1. Heusler HfPd2Sn (Fm-3m), (110) surface, 6.9 Å film: MACE-MPA-0 (machine-learned potential) surface energy 1.08 J/m²
2. Cu2Ni3Ge2 (R-3m), (0001) surface, 12.3 Å film: MACE-MPA-0 (machine-learned potential) surface energy 1.18 J/m²
3. CoRuSi2Ta2(11-20) slab (R-3m, no. 166), film thickness 3.9 Å: PBEsol surface energy 2.11 J/m²
4. EuF7Sn(001) slab (P2_1, no. 4), film thickness 8.1 Å: HSE06 (remark: doubtful: it includes the strain energy of another functional's geometry) surface energy 0.53 J/m²